At the HSE06 level, Co₂PtNi (P4/mmm, tetragonal) shows a net moment of 1.3 μB per atom.
According to r2SCAN, terbium oxide telluride (I4/mmm, tetragonal) has a net moment of 2.4 μB per atom.
According to r²SCAN+D3(BJ), orthorhombic copper metagermanate (under +3% shear between [001] and [100]) has a net moment of 0.2 μB per atom.
According to r2SCAN, K₂MnI₆ (Fm-3m, cubic) has a net moment of 0.3 μB per atom.
At the OFR2 level, FePd₈ (I4/mmm, tetragonal) shows a net moment of 0.7 μB per atom.
At the HSE06 level, CdMnSSe (Pmm2, orthorhombic) (FM ordering) shows a net moment of 1.2 μB per atom.
At the HSE06 level, CaFeF₅ (Immm, orthorhombic) shows a net moment of 0.0 μB per atom.
At the mTASK level, TiAlO₃ (Pnma, orthorhombic) shows a net moment of 0.2 μB per atom.